| Compound | Case | Method | Remark | Result |
|---|---|---|---|---|
| a-SiBaBOxNy (Si:Ba:B = 38:35:27, O:N = 81:19) | - | r2SCAN+rVV10 | a learned potential made the glass | optical dielectric constant 2.93; static relative permittivity 10.4 |
| a-Si–N (64 at.% Si and 36 at.% N, 2.281 g/cm3) | - | r2SCAN+rVV10 | a learned potential made the glass; this method failed its lab check; its conductivities tend to be low | 600 K thermal conductivity by the Allen-Feldman (AF) method 0.885 W/m-K |
| a-Hf0.64Al0.18Zr0.18O1.91 | - | r2SCAN+rVV10 | a learned potential made the glass; this method failed its lab check; its conductivities tend to be low | thermal conductivity (Allen-Feldman, 300 K) 0.873 W/m-K; thermal diffusivity α at room temperature 0.340 mm²/s |
| a-Sn0.43In0.39Ga0.18O1.71 | - | r2SCAN | a learned potential made the glass | static relative permittivity 14.663 |
| amorphous GeO2 | N on O's site, mean over sites, Fermi level at the valence band's top, against N2 molecules and O2 molecules | HSE06 | this method failed its lab check; a learned potential made the glass | formation energy in charge state +1 3.11 eV; formation energy in charge state 0 4.64 eV; formation energy in charge state -1 7.80 eV |
| amorphous Co70Hf16B14 | - | r2SCAN | a learned potential made the glass | harmonic specific heat at 100 K 0.183 kJ/(kg K); harmonic specific heat at 150 K 0.243 kJ/(kg K); harmonic specific heat at 200 K 0.277 kJ/(kg K); harmonic specific heat at 250 K 0.297 kJ/(kg K); harmonic specific heat at room temperature 0.310 kJ/(kg K); harmonic specific heat at 400 K 0.326 kJ/(kg K) |
| a-Si0.58Ta0.32Mg0.1O2.06 | - | r2SCAN | a learned potential made the glass | calculated Eg (with band tails) 3.924 eV |
| amorphous C54Si46 at 2.598 g/cm³ | - | r2SCAN+rVV10 | a learned potential made the glass; the glass is under strong stress | harmonic specific heat at 100 K 0.167 kJ/(kg K); harmonic specific heat at 150 K 0.344 kJ/(kg K); harmonic specific heat at 200 K 0.514 kJ/(kg K); harmonic specific heat at 250 K 0.658 kJ/(kg K); harmonic specific heat at room temperature 0.774 kJ/(kg K); harmonic specific heat at 400 K 0.936 kJ/(kg K) |
| a-Nb0.68Al0.32O2.18 | - | r2SCAN with HSE06's shift | a learned potential made the glass | calculated Tauc band gap 4.310 eV; refractive index at a wavelength of 633 nm 2.001 |
| a-La–Si–O (18.2 at.% La, 18.2 at.% Si and 63.6 at.% O) | Al_La defect, mean over sites | HSE06 | this method failed its lab check; a learned potential made the glass | donor level (0/+1) above Ev 0.95 eV; donor ionization energy (0/+1) 4.88 eV |
| a-Hf0.61La0.31Zr0.08O1.845 | - | r2SCAN+rVV10 | a learned potential made the glass; this method failed its lab check; its conductivities tend to be low | 600 K thermal conductivity by the Allen-Feldman (AF) method 0.892 W/m-K |
| a-Si–O (33.3 at.% Si and 66.7 at.% O) | In_Si defect | HSE06 | this method failed its lab check; a learned potential made the glass; HSE06 spreads holes too much in silica; often metastable | standard deviation of the (-1/-2) charge transition level above the VBM across sites 0.36 eV |